Simulation summary

r2SCAN gives S trapped at a vacancy of Si in moly disilicide (space group I4/mmm, tetragonal) (sulfur with 5 Mo and 9 Si in its coordination shell) a nearest S–Mo separation of 2.53 Å, a nearest S–Si separation of 2.61 Å and a distance from S to the nearest ideal Si lattice site (vacant) of 0.06 Å.
r2SCAN predicts that the Ru-S pair (Ru on Mo's site and S on Mo's site) in molybdenum (space group Im-3m, cubic) (cell with 108 lattice sites, actual separation 3.27 Å, nominal site separation 3.15 Å, 4 mutual host neighbours) has a nearest S–Mo separation of 2.58 Å and a displacement of S from the ideal lattice site of 0.13 Å.